{"formula": "La₂MgSnO₆", "sg": "P2₁/c, no. 14", "case": "temperature: 300", "xc": "DFT-r2SCAN", "lattice thermal conductivity along c at 300 K by the Boltzmann equation in r2SCAN [W/(m K)]": 5.03}
{"formula": "GaSiCN", "sg": "R3m, no. 160", "case": "temperature: 300", "xc": "DFT-r2SCAN", "lattice thermal conductivity along c at 300 K by the Boltzmann equation in r2SCAN [W/(m K)]": 130.16}
{"formula": "AlSiCN", "sg": "P3m1, no. 156", "case": "temperature: 300", "xc": "DFT-r2SCAN", "lattice thermal conductivity along c at 300 K by the Boltzmann equation in r2SCAN [W/(m K)]": 234.46}
{"formula": "Cs₈HgTl₄In₆", "sg": "R3c, no. 161", "case": "temperature: 300", "xc": "r2SCAN+rVV10", "lattice thermal conductivity along c at 300 K by the Boltzmann equation in r2SCAN [W/(m K)]": 0.22}
{"formula": "MgBe₂S₃", "sg": "I4̄m2, no. 119", "case": "temperature: 300, grain: 20", "xc": "DFT-r2SCAN", "lattice thermal conductivity along c at 300 K by the Boltzmann equation in r2SCAN [W/(m K)]": 22.01}
{"formula": "GaP₃N₆", "sg": "P1, no. 1", "case": "temperature: 300", "xc": "DFT-r2SCAN", "lattice thermal conductivity along c at 300 K by the Boltzmann equation in r2SCAN [W/(m K)]": 53.13}
{"formula": "BeSc₂Se₄", "sg": "Pnma, no. 62", "case": "temperature: 300", "xc": "DFT-r2SCAN", "lattice thermal conductivity along c at 300 K by the Boltzmann equation in r2SCAN [W/(m K)]": 5.91}
{"formula": "LiCuAs₂", "sg": "Pna2₁, no. 33", "case": "temperature: 300", "xc": "DFT-r2SCAN", "lattice thermal conductivity along c at 300 K by the Boltzmann equation in r2SCAN [W/(m K)]": 3.99}